Al4Ba (I4/mmm) by RPBE => wavenumber of the lowest-lying optical phonon at the Brillouin zone centre (negative if imaginary) 75.56 1/cm
AlCl3, atomically thin sheet, -1% biaxial strain in its plane by r2SCAN => wavenumber of the lowest-lying optical phonon at the Brillouin zone centre (negative if imaginary) 118.5 1/cm
NbS2, atomically thin sheet, +3% biaxial strain in its plane by GFN1-xTB (tight binding) => wavenumber of the lowest-lying optical phonon at the Brillouin zone centre (negative if imaginary) 166.7 1/cm
delafossite RhCuO2 (R-3m), +1.2% biaxial strain in the (0001) plane by PET-OMAD-S (machine-learned potential) => wavenumber of the lowest-lying optical phonon at the Brillouin zone centre (negative if imaginary) 123.5 1/cm
GaInB2N4 (P3m1) by PET-OMAD-S (machine-learned potential) => wavenumber of the lowest-lying optical phonon at the Brillouin zone centre (negative if imaginary) 93.93 1/cm
B32 AlLi, +1.5% biaxial strain in the (001) plane by SevenNet-l3i5 (machine-learned potential) => wavenumber of the lowest-lying optical phonon at the Brillouin zone centre (negative if imaginary) 220.9 1/cm
Zn2SeTe (P3m1) by PBE => wavenumber of the lowest-lying optical phonon at the Brillouin zone centre (negative if imaginary) 44.87 1/cm
ε-FeSi (P2_13), +0.8% uniaxial strain along [111] by PBEsol => wavenumber of the lowest-lying optical phonon at the Brillouin zone centre (negative if imaginary) 211.4 1/cm
Nb2AsP (Imm2), -1% biaxial strain in the (001) plane by PBE => wavenumber of the lowest-lying optical phonon at the Brillouin zone centre (negative if imaginary) 156.1 1/cm
wurtzite GaAs (P63mc) by PET-OMAD-S (machine-learned potential) => wavenumber of the lowest-lying optical phonon at the Brillouin zone centre (negative if imaginary) 52.29 1/cm
NiMoSi (F-43m), on the lattice of MoIrSi by PBEsol => wavenumber of the lowest-lying optical phonon at the Brillouin zone centre (negative if imaginary) 181.7 1/cm
HfSi5Ge6 (P-4m2) by PET-OMAD-S (machine-learned potential) => wavenumber of the lowest-lying optical phonon at the Brillouin zone centre (negative if imaginary) -41.48 1/cm